First-principles data

* monoclinic hafnia, complex formed by a tantalum substitutional on hafnium and a zirconium substitutional on hafnium (Ta_Hf–Zr_Hf), charge -1, spin 1, about C1 symmetry, nucleus: O with 1 Zr at 2.15 Å, 2 Hf at 2.15 to 2.23 Å and 1 Ta at 2.20 Å, 2.2 Å from the atom with the most spin: PBEsol on HSE06 geometries ¹⁷O isotropic hyperfine coupling constant 2.37 MHz, A_dip(¹⁷O) (A∥ = A_iso + 2A_dip) -2.29 MHz, e²qQ/h for ¹⁷O -1.06 MHz, spin density integrated over the atom's Voronoi cell 0.084 electrons
* monoclinic ZrO2 (P21/c), Os on Zr's site, charge +1, spin 3/2, about C1 symmetry, nucleus: O with 1 Os at 1.90 Å and 2 Zr at 2.12 to 2.23 Å, 1.9 Å from the atom with the most spin: PBEsol on HSE06 geometries ¹⁷O isotropic hyperfine coupling constant -2.78 MHz, A_dip(¹⁷O) (A∥ = A_iso + 2A_dip) 5.24 MHz, e²qQ/h for ¹⁷O -3.59 MHz, spin density integrated over the atom's Voronoi cell 0.209 electrons
* magnesium oxide (MgO), complex formed by a nitrogen substitutional on oxygen and a nitrogen substitutional on oxygen (N_O–N_O), charge +1, spin 1/2, about D2h symmetry, nucleus: O with 6 Mg at 2.06 to 2.15 Å, 3.35 Å from the atom with the most spin, mean of 8 alike: r2SCAN on HSE06 geometries (remark: this charge is never the stable one; in a test radical the isotropic part was over 25% off the all-electron value) ¹⁷O isotropic hyperfine coupling constant -0.80 MHz, A_dip(¹⁷O) (A∥ = A_iso + 2A_dip) -0.58 MHz
* hexagonal La2O3 (P-3m1), Fe on La's site, charge +1, spin 3, about Cs symmetry, nucleus: O with 5 La at 2.68 to 2.80 Å and 4 O at 2.97 to 3.02 Å, 3.31 Å from the atom with the most spin: DD-PBE0 on HSE06 geometries ¹⁷O isotropic hyperfine coupling constant -6.50 MHz, A_dip(¹⁷O) (A∥ = A_iso + 2A_dip) -20.9 MHz, e²qQ/h for ¹⁷O -15.6 MHz, spin density integrated over the atom's Voronoi cell 0.870 electrons